{"compound": "2H-MoS2", "space_group": "P63/mmc", "system": "N on S's site next to Ti on Mo's site, 2H polytype, at the measured lattice, charge -1, Cs symmetry", "method": "r2SCAN", "d(N–Ti) at the defect [Å]": 1.964, "net integrated spin magnetization [μ_B]": 0}